DFT results

| compound | case | method | result |
|---|---|---|---|
| wurtzite aluminium nitride | boron incorporated on the aluminum sublattice complexed with calcium incorporated on the aluminum sublattice, charge state +1, total spin 1, approximate point group C1 | DD-PBE0 on HSE06 geometries | net spin on all the Al atoms 0.01 electrons; net spin on all the B atoms 0.00 electrons; net spin on all the Ca atoms 0.05 electrons; net spin on all the N atoms 1.95 electrons |
| α-aluminium oxide | yttrium incorporated on the aluminum sublattice complexed with yttrium incorporated on the aluminum sublattice, charge state +1, total spin 1/2, approximate point group C1 | DD-PBE0 on HSE06 geometries | net spin on all the Al atoms -0.02 electrons; net spin on all the O atoms 1.01 electrons; net spin on all the Y atoms 0.00 electrons |